Computed values

Crystal & Space group & Case & Theory & Remark & Result \\
\hline
SiC & P63mc & Ga on Si's site at the Si core of the basal 90° Shockley partial, 4H polytype, Burgers vector 1/3⟨1-100⟩, line along ⟨11-20⟩, glide plane (0001), core structure: glide set, with the double-period reconstruction, one defect per 12.3 Å of line & r2SCAN & - & shortest bond length of Ga at the dislocation core in the -1 charge state 2.04 Å; q_Löwdin(Ga) at the dislocation core, defect charge q = -1 0.55 e; distance of the lowest-energy site from the dislocation core centre, charge state -1 2.0 Å; excess Voronoi volume, in the undecorated dislocation core, of the lowest-energy site for defect charge -1 8.1 % \\
Si & Fd-3m & Ga on Si's site at the 90° Shockley partial, Burgers vector 1/6⟨112⟩, line along ⟨110⟩, glide plane (111), core structure: glide set, with the single-period reconstruction, one defect per 15.4 Å of line & r2SCAN & - & shortest bond length of Ga at the dislocation core in the -1 charge state 2.4 Å; q_Löwdin(Ga) at the dislocation core, defect charge q = -1 -0.24 e; distance of the lowest-energy site from the dislocation core centre, charge state -1 3.5 Å; excess Voronoi volume, in the undecorated dislocation core, of the lowest-energy site for defect charge -1 6.3 % \\
interstitial Ga in H-free amorphous SiOC at 9% C & - & charge 0, mean over cells' lowest sites & r2SCAN & this method missed its lab check; the glass is a bond-switching model & nearest-neighbor distance of Ga 1.81 Å \\
an extra Ga atom in fluorosilicate glass (SiOF) with 7% F & - & charge 0, mean over cells' lowest sites & r2SCAN & this method missed its lab check; the glass is a bond-switching model & nearest-neighbor distance of Ga 2.87 Å \\
InP & F-43m & Ga on P's site at the perfect screw dislocation, Burgers vector 1/2⟨110⟩, line along ⟨110⟩, core structure: glide set, reconstructed with a double period, one defect per 16.7 Å of line & r2SCAN & - & nearest-neighbor distance of Ga in bulk, q = 0 2.62 Å; q_Löwdin(Ga), bulk, defect charge 0 -0.33 e; local magnetic moment of Ga in the bulk host, charge state 0 (Hirshfeld partitioning) 0.50 μ_B; bulk defect relaxation volume (q = 0) 8.8 Å^3 \\
Ru & P6$_3$/mmc & Ga_Ru at the prismatic ⟨a⟩ edge dislocation, Burgers vector 1/3⟨11-20⟩, line along [0001], glide plane (1-100), one defect per 8.5 Å of line & PBEsol & - & distance between Ga and its closest neighboring atom at the core 2.58 Å; net charge of Ga at the dislocation core from Löwdin population analysis -0.73 e; distance from the dislocation core center to the most stable site 1.6 Å; percentage excess in Voronoi volume at its preferred site in the pristine core 21.2 % \\
single Ga atom inserted into an organosilicate glass network (SiCOH) with a 2:3 ratio of methyl groups to Si atoms & - & charge +2, mean over cells' lowest sites & r2SCAN & this method missed its lab check; the glass is a bond-switching model & nearest-neighbor distance of Ga 2.02 Å \\